Task: estimate the rev-vdW-DF2 result for a (10-10)-oriented CNTi2 surface in R-3m (5.2 Å slab).
Answer: density of states within about 0.2 eV of the Fermi level 0.647 states/eV per atom

Task: estimate the r²SCAN result for a (110)-oriented Ga4Pt surface in Ccce (7.6 Å slab) (remark: doubtful).
Answer: density of states within about 0.2 eV of the Fermi level 0.361 states/eV per atom

Task: estimate the revPBE result for AsBaFe2P in I4mm.
Answer: density of states within about 0.2 eV of the Fermi level 0.591 states/eV per atom

Q: What does GGA-PBE give for a (11-20)-oriented AgAl surface in P-6m2 (4.4 Å slab)?
A: The density of states within about 0.2 eV of the Fermi level is 0.542 states/eV per atom.